DFT results

| Formula | System | Functional | Remark | Hf 4f7/2 core-level shift with respect to the substrate line [eV] | Hf 4f7/2 core-level shift excluding final-state screening, relative to the same line of the substrate [eV] | Hf 4f7/2 final-state shift vs. the substrate line [eV] |
|---|---|---|---|---|---|---|
| hydroxylated monoclinic HfO$_{2}$ (001) facet with 7.6 μ-OH groups per nm² | surface Hf atom (bonded to 6 O, and to N of the adsorbate; 1.2 Å below the adsorbate-free surface's top heavy atom) beside intact adsorbed NF3, 0.95 nm⁻² coverage | r²SCAN ΔSCF on r²SCAN+rVV10 geometries | its lab check passed, but had no case like this; at best metastable, as a reacted form is lower; less sure for a transition metal in a compound | 0.02 | -0.20 | 0.22 |